Simulation summary

## O vacancy with 2 N in place of 2 O beside it near the interface of orthorhombic HfO2(100) on amorphous SiO2, at a depth of 0.3 Å in orthorhombic HfO2, measured from interface 1
HSE06 results
remark: one site in one model
total spin magnetic moment (q = +4): 0.00 μB